When an O atom (bonded to 1 Ga and 2 Zn; 2.88 Å from the defect) at an O vacancy holding two H (charge +2; as one H on metal and a hydroxyl; the missing O was bonded to 2 In and 1 Ga; nearest metals Ga at 1.7 Å, In at 2.0 Å, In at 2.4 Å, Ga at 3.3 Å and Zn at 3.8 Å) in InGaZnO4 in a low-density amorphous state at 4.75 g/cm³ is calculated with HSE06 on r²SCAN geometries (remark: such values missed their lab check; a learned potential made the glass), the nuclear quadrupole coupling constant C_Q of ¹⁷O is 4.45 MHz.

When the Σ5 (310)[001] symmetric tilt GB in CsCl-type NiAl with S on Al sites (boundary loaded with 1.29 solute atoms per nm²) is calculated with r²SCAN + Landauer transport (remark: this method missed its lab check on pure metals' clean boundaries; may not be converged), the added area-specific resistance vs. the undoped boundary is 0.248 fΩ m², the ASR (area-specific resistance) is 0.823 fΩ m², the 1 − T̄ (T̄ = mean electron transmission probability) is 45.2 % and the Landauer conductance per unit cross-sectional area is 0.5488 ×10¹⁵ S/m².

When a Cl atom (in ClSi; bonded to Si) of reacted Si2Cl6 (split into ClSi (on Ru), 3 × Cl (on Ru) and Cl2Si (on Ru)) on bare Ru(0001) (coverage 0.99 per nm²) is calculated with r²SCAN+rVV10 (remark: other products may be lower), the Cl–Si bond length is 2.04 Å and the z − z(top heavy atom of the adsorbate-free surface) is 3.8 Å.

When a C atom (bonded to H, N and C; one of 2 alike) of intact adsorbed pyridine on fluorinated monoclinic HfO2(-111), with 18.3 F per nm² (coverage 0.76 per nm²) is calculated with PBEsol ΔSCF on r²SCAN+rVV10 geometries (remark: its lab check passed, but had no case like this; the surface is metastable, as it has a lower form; a bond of the surface opens), the C 1s binding energy (referenced to the vacuum level of the adsorbate-free surface, calibrated to one measured line) is 292.14 eV.

We ran r²SCAN-D4//ωB97X-D3(BJ) on the gas-phase dissociative electron attachment e⁻ + ZnEt(SMe) → Zn(SMe) + C2H5⁻ (remark: not checked against measurements) and found that its 0 K thermochemical threshold energy is 3.04 eV.

When a carbon divacancy (V_C–V_C) in 4H-silicon carbide [P63mc] (4H polytype, charge -1, spin 1/2, on the quasi-cubic site of C and the quasi-cubic site of C, about C1 symmetry, nucleus: C with 4 Si at 1.86 to 1.89 Å, 4.79 Å from the atom with the most spin) is calculated with DFT-HSE06, the ¹³C hyperfine tensor eigenvalue with the smallest absolute value is 19.3 MHz, the ¹³C hyperfine principal value A_2 (intermediate in magnitude) is 19.4 MHz, the largest-magnitude principal value of the ¹³C hyperfine tensor is 27.3 MHz and the core-polarization contribution to the ¹³C isotropic hyperfine coupling constant is -2.16 MHz.

When the gas-phase dissociative ionization e⁻ + AlH2Me → AlH2 + CH3⁺ + 2 e⁻ is calculated with PBE0-D3(BJ)//ωB97X-D3(BJ) (remark: not checked against measurements), the 0 K thermochemical threshold energy is 13.35 eV.

We ran scalar-relativistic r²SCAN on an isolated pair of neutral Cr and Ta atoms (lowest electronic state found, relative to the separate atoms) (remark: not checked against measurements; lacks spin-orbit coupling, which matters here) and found that its interaction energy at a separation of 1.6 Å is 1.554 eV, its interaction energy at a separation of 1.8 Å is -1.260 eV and its interaction energy at a separation of 2 Å is -1.768 eV.

We ran harmonic transition-state theory on RPBE//rev-vdW-DF2 on the surface reaction cyclo[CCCHCHCHCH]* → cyclo[CCCCHCHCH]* + H* over the Al-terminated (100) plane of RuAl and found that its decadic logarithm of the forward rate coefficient in s⁻¹ at 200 °C is -7.1, its decadic logarithm of the forward rate coefficient in s⁻¹ at 300 °C is -3.6, its decadic logarithm of the forward rate coefficient in s⁻¹ at 400 °C is -1.2 and its lg(k_rev/s⁻¹) at 300 °C, site-normalised, unit coverages is 3.3.

We ran harmonic transition-state theory on r²SCAN+rVV10//rev-vdW-DF2 on the reaction MoHCp(CO)2* → MoCp(CO)2* + H* on Mo(110) (remark: the same calculation in rev-vdW-DF2 missed its lab check on barriers) and found that its decadic logarithm of the forward rate coefficient in s⁻¹ at 200 °C is 12.6, its decadic logarithm of the forward rate coefficient in s⁻¹ at 300 °C is 12.8, its decadic logarithm of the forward rate coefficient in s⁻¹ at 400 °C is 12.9 and its lg(k_rev/s⁻¹) at 300 °C, site-normalised, unit coverages is 8.4.

We ran DFT-r2SCAN on a vacancy–S defect pair (V_Si–S_O) in quartz (silica) [P3221] (in the q = -2 charge state) (remark: such values missed their lab check) and found that its initial-state O 1s core-level shift ΔE_B with respect to the perfect crystal for the atom at 3.3 Å from the defect centre is -1.50 eV, its initial-state O 1s core-level shift ΔE_B with respect to the perfect crystal for the atom at 3.5 Å from the defect centre is -2.64 eV, its initial-state O 1s core-level shift ΔE_B with respect to the perfect crystal for the atom at 3.7 Å from the defect centre is -1.74 eV, its initial-state O 1s core-level shift ΔE_B with respect to the perfect crystal for the atom at 4.3 Å from the defect centre is -1.35 eV, its oxygen 1s initial-state core-level shift (CLS) in binding energy with respect to the pristine crystal, for the one atom with the lower value among 2 inequivalent types 4.8 Å from the center of the defect is -2.01 eV and its initial-state ΔE_B(O 1s) w.r.t. perfect crystal (one atom at r = 4.8 Å from defect center, higher-valued of 2 site types at this r) is -1.93 eV.

When atomic O adsorbed on bare hexagonal La2O3(0001) (adsorbate density 0.83 nm^-2) is calculated with RPBE-D3//r²SCAN+rVV10 (remark: not checked against measurements), the binding energy to the surface (negative if bound) is -2.67 eV and the adsorption energy relative to ½ O2 is 0.23 eV.